DFT results

r2SCAN meta-GGA gives Sc4FeRu3In4 (Imm2) a shear modulus (Hill average) of 65.49 GPa, a Young's modulus (Hill average) of 166.2 GPa, a highest zone-centre vibration of the computed cell of 282.4 cm⁻¹, a Poisson's ratio (Hill average) of 0.269, a longitudinal speed of sound in a polycrystal of 5.179 km/s and a transverse speed of sound in a polycrystal of 2.913 km/s.
PET-OMat-S (machine-learned potential) predicts that Ag$_{10}$CoNi (I4/mmm) has a shear modulus (Hill average) of 27.70 GPa, a Young's modulus (Hill average) of 75.76 GPa, an elastic constant C11 of 119.6 GPa, an elastic constant C12 of 83.25 GPa, an elastic constant C13 of 86.13 GPa and an elastic constant C33 of 109.5 GPa.